When the second transition state in the aqueous cleavage of the Si-O bond of SiH2(OSiH3)-OSiH3 (a cluster model of hydrogen silsesquioxane) by HF with H3O⁺ (3 further explicit waters, etchant at 1 mol/L, its parts already together, associative path; at this point: 2 H transfers) is calculated with ωB97M-V/SMD//B3LYP-D4, the WBI(Si–O_leaving) is 0.66, the intrinsic atomic orbital partial charge on the central silicon atom is 1.35 e and the IAO charge on the leaving O is -1.00 e.
When H⁺ release from H2CO3 forming HCO3⁻ in aqueous medium (ligand, in any protonation state: carbonate) is calculated with ωB97M-V/SMD//B3LYP-D4 with 12 explicit outer waters plus a DLPNO-CCSD(T) correction found without them (remark: the method's mean absolute error on like measurements is 1.0 log units), the pK_a at 25 °C is 4.5.
We ran r2SCAN+rVV10 on the wurtzite phase of bulk Ga0.67Sc0.33N (ordered alloy with zigzag chains of the rarer cation, stress-free) (remark: not checked against measurements) and found that its edge a of its 12-atom cell is 5.725 Å, its edge b of its 12-atom cell is 5.725 Å and its edge c of its 12-atom cell is 5.174 Å.
We ran ωB97M-V/SMD//B3LYP-D4 on the intermediate in the aqueous cleavage of the Si-N bond of Si(OH)3-N(SiH3)2 (a cluster model of silicon nitride) by H2SO4 (3 further explicit waters, etchant at 1 mol/L, its parts already together, associative path; at this point: adduct) and found that its WBI(Si–N_leaving) is 0.41, its intrinsic atomic orbital partial charge on the central silicon atom is 1.83 e and its IAO charge on the leaving N is -1.10 e.